Q: What does rev-vdW-DF2 give for K2CuIrH6 [#164]?
A: The formation energy per atom is -0.27 eV/atom.

Q: What does PBEsol give for WPtAu [P4/nmm]?
A: The second-order elastic constant C33 is 315.1 GPa, the second-order elastic constant C44 is 52.87 GPa, the polycrystalline Poisson's ratio ν (Hill average) is 0.373, the isotropic aggregate VP is 4.069 km s⁻¹, the polycrystalline transverse sound velocity is 1.833 km s⁻¹ and the θD from elastic constants is 245.0 K.

Task: estimate the r2SCAN result for CuZn2Al [#25].
Answer: lattice parameter a 2.732 Å, b lattice parameter 4.246 Å, c-axis lattice parameter 4.682 Å, crystallographic density Dx 6.767 g cm⁻³ and average nearest-neighbor distance ⟨dNN⟩ 2.627 Å

Q: What does HSE06 give for In2PbCl6 [#146] (on the lattice of In2PbBr6)?
A: The calculated band gap is 3.87 eV.

Task: estimate the PBEsol result for MgRhPtAu [Pmmm].
Answer: lowest optical phonon frequency at Γ (imaginary shown as negative) 88.44 1/cm

Task: estimate the HSE06 result for HfTaAl2 [#65].
Answer: electronic density of states near the Fermi level (within about 0.2 eV) 0.452 states/eV per atom and Fermi velocity averaged over the Fermi surface 5.828 10⁵ m/s

Q: What does PBEsol give for GaAl2P2As [I-4m2] (remark: doubtful)?
A: The conduction-band effective mass is 0.33 m_e.

Task: estimate the PET-MAD-S 1.6 (machine-learned potential) result for K2ZnZrS4 [#10].
Answer: formation energy per atom -1.50 eV/atom